- Cr2VO5 (Cc, monoclinic): r2SCAN+U calculated lowest direct bandgap 0.79 eV
- AgAsSe2 (R-3m, rhombohedral): HSE calculated band gap Eg 0.38 eV [measured: AgAsSe2 (rocksalt (B1), Fm-3m): band gap 0.9 eV]
- SrBeO2 (I-42d, tetragonal): DD-r2SCANH with spin-orbit coupling calculated band gap Eg 7.86 eV
- O3N2H6S4 (P1, triclinic): r2SCAN+D4 ΔHf -0.49 eV/atom
- LuAlO3 perovskite: r2SCAN+D3 net magnetic moment μ 0.00 μ_B/atom
- Cu2WTe4 (I-42m, tetragonal): GGA-PBE crystal density 6.45 g/cm^3, ΔE vs. competing phases 35 meV/atom, cohesive energy (E_coh) 3.63 eV/atom
- K2LiRhCl6 (C2/m, monoclinic): r2SCAN+rVV10 volume 23.5 Å³ per atom
- CsLuMo2O8 (P-3m1): r²SCAN volume 20.9 Å³ per atom
- Ca3GeO5 (P63mc, hexagonal): r²SCAN crystal density 3.52 g/cm^3, ΔE vs. competing phases 30 meV/atom, cohesive energy (E_coh) 5.57 eV/atom [measured: Ca3GeO5 (triclinic, P-1): density 3.55 g/cm³]
- Li2CaPo2 (P-3m1): GGA-PBE volume 29.2 Å³ per atom
- ZnCo4O5 (I-4, tetragonal): a test of r2SCAN's magnetic order (no splitting calculated) average altermagnetic spin splitting (HSE06) 0.000 eV
- Sr7V2O11 (I4/mmm, tetragonal): r2SCAN+U (remark: the magnetic order is undecided) net magnetic moment μ 0.00 μ_B/atom
- NaC4N3 (Pmmn, orthorhombic): r²SCAN net magnetic moment μ 0.00 μ_B/atom
- Li2CaMgF6 (R3, rhombohedral): r2SCAN0 calculated lowest direct bandgap 11.19 eV, crystal density 2.95 g/cm^3, ΔE vs. competing phases 61 meV/atom
- ScFe2P2 (I4/mmm): r²SCAN modulus of rigidity (G) 126.7 GPa, Young modulus 311 GPa
- OsBe4B (R3m, rhombohedral): r²SCAN net magnetic moment μ 0.00 μ_B/atom
- Sr4NiCo2O9 (Cm, monoclinic): r²SCAN calculated band gap Eg 0.59 eV
- Tl2SrTe4 (Cccm): r²SCAN ΔHf -0.67 eV/atom
- Cu2InAlS4 (I-42m): HSE net magnetic moment μ 0.00 μ_B/atom
- LuTi2Se4 (C2/m), double counting: fixed, kelvin: 600: PBEsol+DMFT at 600 K with a fixed double counting, paramagnetic DMFT gap in the paramagnetic phase 0.0 eV, m*/m_DFT from DMFT 1.9, DMFT-calculated electronic heat capacity coefficient per f.u. 34.5 mJ/(mol K²), largest dynamically screened local magnetic moment along a single axis in the paramagnetic phase (DMFT) 0.8 μ_B, largest single-axis instantaneous local moment from dynamical mean-field theory 1.70 μ_B
- RbLa2Ti2NbO10 (P4mm, tetragonal): r²SCAN crystal density 5.21 g/cm^3, ΔE vs. competing phases 16 meV/atom, cohesive energy (E_coh) 6.64 eV/atom
- AlSiCN (P3m1): r2SCANh volume 10.3 Å³ per atom
- CdZn2InTe4 (R3m): r²SCAN crystal density 5.84 g/cm^3, ΔE vs. competing phases 54 meV/atom, cohesive energy (E_coh) 2.43 eV/atom, Fermi-level density of states 0.11 per eV per atom
- cubic YHO (F-43m): r²SCAN crystal density 4.79 g/cm^3, ΔE vs. competing phases -33 meV/atom, cohesive energy (E_coh) 5.60 eV/atom
- LaPtSb (P63mc, hexagonal): r²SCAN volume 25.6 Å³ per atom
- tetragonal ZrO2: r²SCAN ΔHf -3.71 eV/atom [measured: ZrO2 (phase not stated): formation enthalpy -258.2 kcal/mol, or -3.732 eV/atom (298 K)]
- Sr2Co2O5 (Pmc21, orthorhombic): a study of an altermagnet's splitting in HSE06 (with r2SCAN+U's k-mesh correction) (remark: from a coarse k-mesh) average altermagnetic spin splitting (HSE06) 0.014 eV
- BiHgO2Cl (Pnma, orthorhombic): r2SCAN+rVV10 ΔHf -1.02 eV/atom
- RaCaSn (Pnma, orthorhombic): GGA-PBE volume 40.3 Å³ per atom
- Li3MoO4(OH) (R3m, rhombohedral): r2SCAN+rVV10 ΔHf -2.11 eV/atom
- Na2SnTeO6 (P-31c, trigonal): r²SCAN ΔHf -1.65 eV/atom
- LaY3P4 (R-3m, rhombohedral): r2SCAN+rVV10 ΔHf -1.85 eV/atom